r2SCAN meta-GGA run on CSi (space group P63mc), carbon on the silicon sublattice at a threading edge dislocation with b = 1/3⟨11-20⟩, 4H form, slip vector 1/3⟨11-20⟩ on (1-100), line sense along [0001], best core structure found by energy, defect repeat distance along the line 10.1 Å finished: nearest-neighbour distance of C in the bulk, charge state 0 = 1.67 Å, Löwdin charge of C in the bulk, charge state 0 = 0.11 e, relaxation volume in the bulk, charge state 0 = -9.8 Å³